Task: estimate the DFT (PBEsol) result for Mg4Ni3 [C2/m] ((001)-plane biaxial strain: -3%).
Answer: unit cell dimension a 9.557 Å, length of lattice vector b 4.083 Å, unit-cell parameter c 6.124 Å, volumetric mass density 4.179 g/cm3, mean distance to the closest neighbouring atom 2.473 Å and minimum distance from Ni to its nearest neighbors 2.355 Å